Computed values

With optB88-vdW, we obtain for Au substituting for Hg (next to 1 Se and 3 Te) in Cd4Hg2Se3Te3 (P3m1) (1 in 6) (remark: doubtful) a net spin magnetic moment per cell of 0.201 Bohr magnetons and a maximum site-projected spin moment of 0.032 Bohr magnetons.

With r2SCAN meta-GGA, we obtain for Si substituting for As in Li4BaAs2 (R-3m) (1 in 14) (remark: doubtful: the moment doesn't fit the electron count, so bands are partly filled on this k-mesh) a net spin magnetic moment per cell of 0.854 Bohr magnetons and a maximum site-projected spin moment of 0.227 Bohr magnetons.